Calculated properties

Cr₃WO₈ [No. 65], Liᵢ⁰ defect, cell size N_atoms = 24 by PBE → average DOS within approximately ±0.4 eV of the Fermi level 0.270 states/eV per atom, degree of spin polarisation around EF 60.99 %, total magnetic moment per cell 16.56 Bohr magnetons, highest spin magnetic moment among all atomic sites 2.545 Bohr magnetons